DFT results

an O vacancy near the interface of amorphous HfO2 on amorphous InGa3Zn2O8, 2.0 Å into the amorphous HfO2 from interface 2, total charge +2, reaction: H in the O vacancy + H on a nearby anion → the vacancy + H2 / hybrid DFT (HSE06) (remark: one path at one site in one model; not checked against measurements) / reverse barrier 0.09 eV
otherwise H-covered Si(110), reaction I* + H* → HI(g) (recombinative desorption) at two bonded surface atoms (Si-I and Si-H), 1.25 nm² cell / r2SCAN+rVV10 (remark: this method missed its lab check on barriers; other bonds change too) / reverse barrier (from the adsorbed products) 0.36 eV / overall barrier (largest rise from any state to a later one, desorption included) 3.16 eV
Si DB with Si_2O backbonding near the Al2O3/Si(001) interface, 0.6 Å into the Si from interface 1, the upper (001) face of Si against Al2O3, total charge 0, reaction: Si• + H2O → Si-OH + H / DFT (r2SCAN) (remark: one path at one site in one model; the released atom ends up bonded, not free; an end point may not be fully relaxed; more than one step, with one saddle converged; not checked against measurements) / reverse barrier 0.76 eV
chlorinated m-HfO2(-111) with 9.2 Cl/nm², ligand transfer Cl* + BBr3 → Br* + BClBr2, which hands Br to a top Hf atom (originally bonded to 4 O and 3 Cl), 1.31 nm^2 surface supercell / ωB97M-V//r2SCAN+rVV10 (remark: r2SCAN+rVV10 missed its lab check on barriers; a far lower form of the product probably exists; a lower path may exist; includes the strain of a crowded layer) / reverse barrier (from the adsorbed products) 1.63 eV
regular Si-O bond near the interface of SiO2 on the polar faces of GaN, 1.3 Å into the amorphous SiO2 from interface 1, the Ga face, (0001), of GaN against SiO2, total charge 0, reaction: Si-O + H2O → Si-OH + H-O / HISS (remark: one path at one site in one model; an end point may not be fully relaxed; more than one step, with one saddle converged; the path dips below its end; the products have a lower arrangement; not checked against measurements) / reverse barrier 1.96 eV
fluorinated rutile SnO2(110), with 4.7 terminal F and 4.7 bridging F per nm², etch step *SnF + *O + HF(g) + HF(g) → *SnF-F + *O-H + HF(g) (HF splitting its H-F bond over SnF and O, with a second HF as the proton's relay), supercell cross-section 1.29 nm² / r2SCAN+rVV10 (remark: not checked against measurements; a higher saddle may lie on the way; other bonds change too; sensitive to the slab's thickness; the product isn't quite the equation's; the saddle covers only a later part of the step; the saddle covers only part of the step) / reverse barrier (from the adsorbed products) 0.11 eV
regular Si-Si bond near the SiO2/Si(001) interface (model 3), 1.6 Å into the Si from interface 1, total charge 0, reaction: Si-Si + H2 → Si-H + H-Si / HISS (remark: one path at one site in one model; not checked against measurements) / reverse barrier 1.93 eV
otherwise H-terminated Si(001)-(2×1), reaction SiH3* → SiH* + H2(g) (elimination from an adsorbed fragment; the group's H leaves with one of its own H atoms) at the two atoms of one dimer (Ge-SiH3 and Ge-H), periodic surface cell, 2.36 nm² / rev-vdW-DF2//r2SCAN+rVV10 (remark: not checked against measurements; other bonds change too) / reverse barrier (from the adsorbed products) 0.35 eV
C_3≡Si• defect near the interface of SiO2 on the polar faces of 4H-SiC, 0.8 Å into the 4H-SiC from interface 1, the Si face, (0001), of 4H-SiC against SiO2, total charge -1, reaction: Si-H + H in a bond of the channel → bare Si + H2 / HISS (remark: one path at one site in one model; the bonds that change differ from those named; an end point may not be fully relaxed; more than one step, with one saddle converged; the path dips below its end; the same calculation in HSE06 missed its lab check) / reverse barrier 1.01 eV
(0001)-oriented β-Si3N4 covered by OH and NH species at respective areal densities of 6.0 and 6.0 per nm², etch step (*N)2(*NH)SiF + H2O(g) → (*N)(*NH)SiF(OH) + *NH (H2O breaking the Si-N back bond (to *N)), supercell cross-section 1.50 nm² / RPBE//r2SCAN+rVV10 (remark: r2SCAN+rVV10 missed its lab check on barriers; a higher saddle may lie on the way; the saddle covers only a later part of the step; the saddle covers only part of the step; the saddle may be that of another motion; the surface is metastable, as it has a lower form) / reverse barrier 0.50 eV
dangling bond on an N atom bonded to two Si, near Si3N4/polar-GaN interfaces, 5.5 Å into the amorphous Si3N4 from interface 1, the Ga face, (0001), of GaN against Si3N4, total charge 0, reaction: N• + H2 → N-H + H / RPBE (remark: one path at one site in one model; the released atom ends up bonded, not free; not checked against measurements) / reverse barrier 1.02 eV
a Si dangling bond (backed by two Si and one O) near the interface of HfO2/SiO2 on Si(001), 0.6 Å into the Si from interface 1, the upper (001) face of Si against SiO2, total charge 0, reaction: Si-H → H in one of that atom's back bonds / RPBE (remark: one path at one site in one model; the end is hardly a minimum; the same calculation in HSE06 missed its lab check) / reverse barrier 0.00 eV / reaction energy (final less initial state) 1.99 eV